{"formula": "Nb3MoO8 (niobium molybdenum oxide)", "sg": "#8", "xc": "r2SCAN+U", "density [g/cm³]": 5.01, "energy above competing phases [meV/atom]": 109}
{"formula": "Sc2MoO5 (scandium molybdenum oxide)", "sg": "#58", "xc": "r2SCAN meta-GGA", "density [g/cm³]": 4.34, "energy above competing phases [meV/atom]": 76, "cohesive energy [eV/atom]": 6.61}
{"formula": "Ba2MoO4", "sg": "I4/mmm", "xc": "r2SCAN+rVV10", "density [g/cm³]": 6.65, "energy above competing phases [meV/atom]": -9, "cohesive energy [eV/atom]": 5.90, "states at Fermi level [per eV per atom]": 0.19}
{"formula": "ScAlO3", "sg": "R-3", "xc": "r2SCAN meta-GGA", "density [g/cm³]": 3.97, "energy above competing phases [meV/atom]": 70, "cohesive energy [eV/atom]": 6.74, "experimental value": "ScAlO3 (perovskite, Pnma): density = 4.28 g/cm³"}
{"formula": "AsF8Sc", "sg": "#4", "xc": "r2SCAN+rVV10", "density [g/cm³]": 3.11, "energy above competing phases [meV/atom]": -3, "cohesive energy [eV/atom]": 4.50}
{"formula": "ZrNbS3", "sg": "P1", "xc": "r2SCAN+rVV10", "density [g/cm³]": 4.89, "cohesive energy [eV/atom]": 6.05, "states at Fermi level [per eV per atom]": 0.012}
{"formula": "Sr3La2As4", "sg": "Cmcm", "xc": "r2SCAN meta-GGA", "density [g/cm³]": 4.73, "energy above competing phases [meV/atom]": 59, "cohesive energy [eV/atom]": 4.26}
{"formula": "Ba-Ni-Pt compound Ba3NiPt5", "sg": "#164", "xc": "r2SCAN meta-GGA", "density [g/cm³]": 12.87, "energy above competing phases [meV/atom]": 75, "cohesive energy [eV/atom]": 5.05, "states at Fermi level [per eV per atom]": 0.48}
{"formula": "ZrRuF8 (zirconium ruthenium fluoride)", "sg": "#10", "xc": "r2SCAN+rVV10", "density [g/cm³]": 4.38, "energy above competing phases [meV/atom]": 32, "cohesive energy [eV/atom]": 4.96}
{"formula": "ScGaO (scandium gallium oxide)", "sg": "#2", "xc": "r2SCAN meta-GGA", "density [g/cm³]": 5.06, "energy above competing phases [meV/atom]": 96, "cohesive energy [eV/atom]": 5.51, "states at Fermi level [per eV per atom]": 0.15}
{"formula": "CaZrP2 (calcium zirconium phosphide)", "sg": "#166", "xc": "r2SCAN meta-GGA", "density [g/cm³]": 3.77, "energy above competing phases [meV/atom]": -62, "cohesive energy [eV/atom]": 5.12, "states at Fermi level [per eV per atom]": 0.11}
{"formula": "Ca4NiO5 (calcium nickel oxide)", "sg": "#31", "xc": "r2SCAN+U", "density [g/cm³]": 3.89, "energy above competing phases [meV/atom]": 53}